Computed values

Task: estimate the PBEsol ΔSCF on r2SCAN+rVV10 geometries result for a surface Ga atom (bonded to 3 O, and to O of the adsorbate; 0.4 Å below the adsorbate-free surface's top heavy atom) beside intact adsorbed HCOOH on clean β-Ga2O3(010) surface (surface concentration Γ = 0.73 nm⁻²) (remark: its lab check passed, but had no case like this; the surface is metastable, as it has a lower form; at best metastable, as a reacted form is lower; a bond of the surface opens).
Answer: Ga 2p3/2 binding energy shift relative to the substrate peak 0.28 eV

Q: What does HSE06 ΔSCF on r2SCAN+rVV10 geometries give for a surface Ga atom (bonded to 3 As, and to P of the adsorbate; 0.5 Å below the adsorbate-free surface's top heavy atom) beside intact adsorbed PH3 on GaAs(110) (clean surface) (surface concentration Γ = 0.74 nm⁻²) (remark: its lab check passed, but had no case like this)?
A: The Ga 2p3/2 binding energy shift relative to the substrate peak is 0.11 eV.

Q: What does r2SCAN ΔSCF on r2SCAN+rVV10 geometries give for a surface Ga atom (bonded to 2 As, and to O of the adsorbate; 1.1 Å below the adsorbate-free surface's top heavy atom) beside reacted O3 (split into O2 (on As and Ga) and O (on As and Ga)) on bare In0.5Ga0.5As(110) (coverage 0.69 per nm²) (remark: its lab check passed, but had no case like this; the alloy is an ordered stand-in; other products may be lower)?
A: The Ga 2p3/2 binding energy shift relative to the substrate peak is 0.47 eV, the ΔBE_initial(Ga 2p3/2) vs. substrate peak is 0.17 eV and the final-state contribution to the Ga 2p3/2 core-level shift relative to the substrate peak is 0.30 eV.

Q: What does PBEsol ΔSCF on r2SCAN+rVV10 geometries give for a Ga atom (in C2H6Ga; bonded to 2 C, and to O of the surface) of reacted GaMe3 (split into C2H6Ga (on O) and C2H6 (with CH3 from the slab, with no bond to the surface)) on SiO2(101) (α-cristobalite, 4.9 OCH3 nm⁻²) (surface concentration Γ = 0.61 nm⁻²) (remark: not checked against measurements; other products may be lower)?
A: The Ga 2p3/2 XPS chemical shift vs. Ga bonded to 3 C in gas-phase TMGa is -1.30 eV.